Cl⁻ formation from gaseous SiH2ClBr by electron-induced ion-pair dissociation, leaving SiH2Br⁺ by r2SCAN-D4//ωB97X-D3(BJ) (remark: not checked against measurements) => thermochemical threshold energy at 0 K 8.93 eV
ZrSiO4 (space group I41/amd), Sc dopant on a Zr site (ScZr) by r²SCAN => unpaired electrons (charge +1) 0.0, unpaired electrons (charge 0) 1, unpaired electrons (charge -1) 0.0
Si–Ge bond cleavage in SiH2(GeH3)-GeH3 (a cluster model of SiGe) by HF2⁻ in aqueous solution, extra explicit waters: 3, etchant: 1 M, mechanism: associative by LC-ωPBE-D3(BJ)/SMD//B3LYP-D4 (remark: this method missed its lab check) => Gibbs energy of the reactant complex relative to the separated reactants (25 °C) 29.4 kJ/mol, Gibbs energy of the first transition state relative to the separated reactants (Si-F forms, 25 °C) 66.5 kJ/mol, Gibbs energy of the first intermediate relative to the separated reactants (adduct, 25 °C) 65.2 kJ/mol, Gibbs energy of the second intermediate relative to the separated reactants (with the bond broken and a new group on the center, 25 °C) 98.8 kJ/mol, Gibbs energy of the third transition state relative to the separated reactants (Si-F forms and H transfer, 25 °C) 101.2 kJ/mol, Gibbs energy of the third intermediate relative to the separated reactants (with the bond broken and a new group on the center, 25 °C) 99.1 kJ/mol
zinc-blende AlAs, F dopant on an As site (FAs) by HSE06 => distance from the F atom to its nearest neighbour, Al (charge +2) 1.92 Å, displacement of the F atom from the lattice site (charge +2) 0.92 Å, distance from the F atom to its nearest neighbour, Al (charge 0) 1.87 Å, displacement of the F atom from the lattice site (charge 0) 1.27 Å
CoSi2 (space group Fm-3m), fluorite-type structure, in compression along [111], other stresses relaxed by GGA-PBEsol (remark: past the first instability in r2SCAN) => true compressive stress (at 20% compressive strain) 56.6 GPa
hydroxylated α-Al2O3(0001), with 15.3 bridging OH per nm², reaction O-AlMe2* + H2O2 → O-AlMe(OMe)* + H2O (oxidant's insertion; following O-H* + AlMe3 → O-AlMe2* + CH4; the grafted Al is bonded to one O and one OH of the surface), 1.37 nm² cell by transition-state theory on HSE06-D3(BJ)//r2SCAN+rVV10 (remark: not checked against measurements) => log10 of the rate of crossing the barrier in s⁻¹ (from the gas at 1 Torr, per free site, 100 °C) 0.8, log10 of the rate of crossing the barrier in s⁻¹ (from the gas at 1 Torr, per free site, 200 °C) 0.9, log10 of the rate of crossing the barrier in s⁻¹ (from the gas at 1 Torr, per free site, 300 °C) 1.0, log10 of the rate of crossing the barrier in s⁻¹ (from the gas at 1 Torr, per free site, 400 °C) 1.1, log10 of the rate constant of crossing the barrier in s⁻¹ (from the adsorbed state, 100 °C) 4.8, log10 of the rate constant of crossing the barrier in s⁻¹ (from the adsorbed state, 200 °C) 6.7
polar orthorhombic (Pca21) ZrO2 with La on 12.5% of the cation sites, Ti on 6.25% of the cation sites and compensating vacancies on 3.12% of the O sites, stress-free, one quasi-random Zr26La4Ti2O62 cell by r2SCAN+rVV10 (remark: not checked against measurements; the polar phase is strongly distorted) => mean optical permittivity 5.03
a Ge dangling bond (backed by two Ge and one O) near the interface of Al2O3 on Ge(001), 0.3 Å into the Ge from interface 2, the lower (001) face of Ge against Al2O3, total charge 0, reaction: Ge• + HF → Ge-F + H by HISS + transition-state theory with a kT/h prefactor (remark: one path at one site in one model; the released atom ends up bonded, not free; not checked against measurements) => log10 of the zero-point-corrected reverse rate per second (at 125 °C) 10.6, log10 of the zero-point-corrected reverse rate per second (at 400 °C) 11.8
monoclinic HfO2(-111) hydroxylated to 2.3 bridged and 2.3 terminal OH groups/nm², surface O atom (bonded to Hf, and to Si of the adsorbate; accepting an H bond from O; level with the adsorbate-free surface's top heavy atom) beside the adsorbed product of the step O-H* + SiMe3Cl → O-SiMe3* + HCl, adsorbed at a surface density of 0.76 × 10¹⁴ per cm² by HSE06 ΔSCF on r2SCAN+rVV10 geometries (remark: its lab check passed, but had no case like this; the product may have lower forms) => core-level O 1s binding energy (from the vacuum level of the adsorbate-free surface, calibrated to one measured line) 535.14 eV, core-level O 1s binding-energy shift (relative to the substrate's own line) -0.06 eV
low-density amorphous structure of InGaZnO4 at 5.24 grams per cubic centimetre, O atom (bonded to 2 In and 1 Ga; 2.94 Å from the defect) at an O vacancy holding two H (charge 0; as two H on metals; the missing O was bonded to 2 In and 2 Zn; nearest metals In at 1.9 Å, In at 2.2 Å, Zn at 2.3 Å, Zn at 2.3 Å and Ga at 3.4 Å) by LAK on r2SCAN geometries (remark: such values missed their lab check; a learned potential made the glass) => quadrupole coupling C_Q of ¹⁷O 4.55 MHz
CH3NHCH2CH* dissociation to CH3NHCH2C* + H* at the (111) surface of nickel by optB88-vdW//rev-vdW-DF2 (remark: the same calculation in rev-vdW-DF2 missed its lab check) => activation barrier from the adsorbed reactant 0.44 eV
amorphous SiO2 with 4.1 OH per nm², MoO2Cl2 adsorbed on a full inhibitor layer of (diethylamino)trimethylsilane (bound by SiMe3(NEt2) + H* → SiC3H9* + C4H11N; 2.8 per nm²), 1.45 nm² cell by transition-state theory on ωB97M-V//r2SCAN+rVV10 (remark: not checked against measurements; one patch of a glass that a learned potential made; the slab has a lower form; with estimated vibrations) => log10 of the rate constant of molecular desorption in s⁻¹ (250 °C) 12.8
gas-phase reaction Ge(OiPr)4 + H2S → Ge(OiPr)3(SH) + iPrOH by ωB97M(2)//PBE0-D3(BJ) (remark: not checked against measurements; the barrier from the reactants' complex may be much higher) => activation enthalpy at 298 K (one step, from separated reactants) 73.5 kJ/mol
thermal ALD of TaSi2 on Si-terminated TaSi2(10-12) from TaI5, then SiH3N(CH3)2, doses: 10 Pa for 2 s then 100 Pa for 10 s, with 5 s purges by a mean-field microkinetic model on r2SCAN+rVV10//rev-vdW-DF2 (worse than guessing on published processes) (remark: this model missed its lab check; growth from the precursor alone may be false; some by-products' volatility is assumed; saturation is unsure, as dense layers rebuild the surface; no growth of TaSi2, with solid Si3N4 favoured; that may be false, as this functional puts deposition too far uphill; the amount may depend on the film's assumed reach; the outcome rests on a by-product's vapour pressure, which is very unsure) => net Si growth per cycle (200 °C) 0.00 atoms/nm², net Ta growth per cycle (200 °C) 0.00 atoms/nm²
a-In-Zn-O (cation ratio In:Zn = 1:2), O atom (bonded to 1 In and 3 Zn; 3.20 Å from the defect) at an O vacancy holding one H (charge -1; as H on metal; the missing O was bonded to 1 In and 2 Zn; nearest metals Zn at 1.8 Å, Zn at 2.0 Å, In at 2.2 Å, In at 3.2 Å and Zn at 3.3 Å) by HSE06 on r2SCAN geometries (remark: such values missed their lab check; a learned potential made the glass; it may ionize in a larger cell; metals trap two of the electrons, and in HSE06 such forms are almost never as stable as charge +1) => quadrupole coupling C_Q of ¹⁷O -1.45 MHz
one Ag adatom on free-standing monolayer h-BN with a Stone-Wales defect, at its adsorption site for approach from above by r2SCAN+rVV10 (remark: this method missed its lab check; the atom heals the defect) => height above the sheet's mid-plane 2.72 Å